DFT results

one-shot HSE06 on r2SCAN+rVV10 orbitals and geometries predicts that a slab model of the monoclinic ZrO₂ (1̄11) surface (P21/c, free-standing, 6 cation layers) (clean, 1 Nb in place of Zr plus 1 N in place of O per 44 Å² surface cell, dopants in the second cation layer) (remark: not checked against measurements) has a Nb incorporation energy from monoclinic NbON with monoclinic ZrO₂ formed of 0.415 eV per Nb.
r2SCAN+rVV10 gives a slab model of the monoclinic HfO₂ (001) surface (P21/c, free-standing, 6 cation layers) (2×1 surface cell, unpassivated surfaces, 1 Nb_Hf and 1 N_O co-doping per 53 Å² supercell, dopants in the first (outermost) cation layer) (remark: not checked against measurements) a Nb incorporation energy from monoclinic NbON with monoclinic HfO₂ formed of -0.188 eV per Nb and a change in the vacuum level difference across the slab relative to the undoped slab (surface closer to the dopants minus surface farther away) of 0.00 eV.